ωB97M-V/SMD//B3LYP-D4 predicts that the second transition state in the aqueous cleavage of the Ge-Si bond of GeH(SiH3)(OH)-SiH3 (a cluster model of SiGe) by F⁻ with NH4⁺ (3 further explicit waters, etchant at 1 mol/L, its parts already together, direct path with no adduct; at this point: H transfer) has an intrinsic atomic orbital charge on the central Ge of 1.02 e and an intrinsic atomic orbital charge on the leaving Si of -0.05 e.

ωB97M-V/SMD//B3LYP-D4 predicts that the second intermediate in the aqueous cleavage of the Ge-Ge bond of Ge(OH)3-GeH3 (a cluster model of germanium) by F⁻ with NH4⁺ (3 further explicit waters, etchant at 1 mol/L, its parts already together, associative path; at this point: with the bond broken and a new group on the center) has an intrinsic atomic orbital charge on the central Ge of 1.83 e, an intrinsic atomic orbital charge on the leaving Ge of -0.34 e and a Ge-F Wiberg bond order (new bond) of 0.63.

ωB97M-V/SMD//B3LYP-D4 predicts that the second transition state in the aqueous cleavage of the Ge-H bond of GeH2(GeH3)-H (a cluster model of germanium) by OH⁻ with N(CH3)4⁺ (3 further explicit waters, etchant at 1 mol/L, its parts already together, direct path with no adduct; at this point: H transfer) has an intrinsic atomic orbital charge on the central Ge of 0.68 e and an intrinsic atomic orbital charge on the leaving H of -0.50 e.

ωB97M-V/SMD//B3LYP-D4 predicts that the intermediate in the aqueous cleavage of the Ge-Si bond of GeH(SiH3)2-SiH3 (a cluster model of SiGe) by water (helped by NH3) (3 further explicit waters, etchant at 1 mol/L, direct path with no adduct; at this point: with the bond broken and a new group on the center) has an intrinsic atomic orbital charge on the central Ge of 0.46 e, an intrinsic atomic orbital charge on the leaving Si of -0.27 e and a Ge-O Wiberg bond order (new bond) of 0.71.